crystal  space group  system  theory  remark  E$_{surf}$ [J m⁻²]
(010) ordered Cd$_{0.5}$Zn$_{0.5}$O surface  Cmc2$_{1}$  12.6 Å film  BEEF-vdW  doubtful: it includes the strain energy of another functional's geometry  1.06
(11$\bar{2}$0) Ni$_{3}$Pt$_{2}$Co surface  P3m1  7.9 Å film  r2SCAN  -  2.09
(001) SnAgYTe$_{3}$ surface  P2$_{1}$/m  9.4 Å film  HISS+SOC  doubtful: it includes the strain energy of another functional's geometry  0.28
(101) B11 AgTi surface  -  5.4 Å film  r²SCAN+SOC  doubtful: it includes the strain energy of another functional's geometry  1.74
MoCo8  I4/mmm  (001) surface, 7.0 Å film  BEEF-vdW  doubtful: it includes the strain energy of another functional's geometry  2.64
(010) NbHf$_{3}$CN$_{2}$ surface  Imm2  9.0 Å film  HSE06  doubtful: it includes the strain energy of another functional's geometry  1.57
(110) AlZnPdTi surface  F$\bar{4}$3m  4.4 Å film  optB86b-vdW  doubtful: it includes the strain energy of another functional's geometry  1.63
(001) CuNi surface  I4$_{1}$/amd  5.2 Å film  EAM (force field)  -  2.71
(110) CoFe$_{2}$ surface  I4/mmm  9.9 Å film  r²SCAN+rVV10  doubtful: it includes the strain energy of another functional's geometry  3.02
(110) AlMo surface  Fd$\bar{3}$m  8.7 Å film  LDA  doubtful: it includes the strain energy of another functional's geometry  2.44
(110) CuTiZr$_{2}$ surface  P4/mmm  10.8 Å film  PET-MAD-S 1.6 (machine-learned potential)  -  1.79
NbRuRhAl  P4mm  (110) surface, 6.3 Å film  r²SCAN+SOC  doubtful: it includes the strain energy of another functional's geometry  2.18
(010) Ni$_{4}$La$_{3}$Si$_{2}$ surface  C2/m  8.0 Å film  r²SCAN+rVV10  -  1.62
AgCu3  Imma  (001) surface, 14.7 Å film  mBEEF  doubtful: it includes the strain energy of another functional's geometry  0.85
(100) PdPt$_{2}$Ti$_{2}$ surface  P4/mbm  3.6 Å film  HSE06  doubtful: it includes the strain energy of another functional's geometry  1.91
Mg2Pb2Se3Te  P1  (010) surface, 4.2 Å film  PBEsol  -  0.28
(001) beryllium diphosphide surface  P4$_{1}$2$_{1}$2  4.2 Å film  PBEsol  -  0.88
(100) CdSrBaAs$_{2}$ surface  Cmc2$_{1}$  9.0 Å film  PET-OMat-S (machine-learned potential)  -  0.68
(110) calcium pyrotantalate surface  C2/m  16.3 Å film  PBEsol  -  0.81
NaCaP  F-43m  (110) surface, 9.5 Å film  HSE06  -  0.62
Pt4Cu  I4/m  (110) surface, 8.6 Å film  CHGNet 0.3.0 (machine-learned potential)  -  1.45
(010) InTi$_{4}$ surface  Immm  7.8 Å film  PET-MAD-S 1.6 (machine-learned potential)  -  1.90
(010) CrHfSi surface  Pnma  6.8 Å film  MACE-MPA-0 (machine-learned potential)  -  2.20
(010) Cu$_{5}$Rh surface  C2/m  5.4 Å film  PBEsol  -  2.02
(001) Cu$_{2}$ScSi surface  Cmcm  9.5 Å film  WC  doubtful: it includes the strain energy of another functional's geometry  2.12
(11$\bar{2}$0) Cu$_{2}$Ca$_{2}$PAs surface  P$\bar{6}$m2  4.1 Å film  r2SCAN  -  1.09
In4GaAs5  I-4  (100) surface, 19.0 Å film  HISS  doubtful: it includes the strain energy of another functional's geometry  1.00
V4Mo3  R-3m  (0001) surface, 12.4 Å film  r2SCAN  -  3.16
La4RhPd  P4/mcc  (101) surface, 7.1 Å film  PBEsol  -  0.88
wolframite InTaO4  P2/c  (001) surface, 5.2 Å film  MACE-MPA-0+D3(BJ) (machine-learned potential)  -  1.38
(001) cadmium hexafluorozirconate surface  Fm$\bar{3}$m  12.7 Å film  HSE06  -  0.29
Ca8PN4  F-43m  (001) surface, 15.7 Å film  PBEsol  -  0.47